{"formula": "diamond-cubic germanium", "sg": "Fd-3m", "case": "O–S defect pair (O_i–S_Ge), charge +1, S = 1/2, close to C1 site symmetry, experimental lattice parameters", "xc": "PBEsol on HSE06 geometries", "total spin population on the Ge atoms [electrons]": 0.93, "total spin population on the O atoms [electrons]": 0.01, "total spin population on the S atoms [electrons]": 0.06}
{"formula": "zinc blende SiGe", "case": "substitutional Re on the Si site (ReSi), an ordered alloy, charge 0, spin 1/2, about D2d symmetry", "xc": "HSE06 hybrid DFT", "total spin population on the Ge atoms [electrons]": -0.04, "total spin population on the Re atoms [electrons]": 0.95, "total spin population on the Si atoms [electrons]": 0.10}